Computed values

At the hybrid DFT (HSE06) level, a two-dimensional crystal of Hf$_6$Se$_{10}$TeS (remark: doubtful: it includes the strain energy of another functional's geometry) shows a ΔE$_{mix}$ vs. isostructural 2D Hf$_3$Se$_5$Te and 2D Hf$_3$Se$_5$S of -1.662 meV atom⁻¹.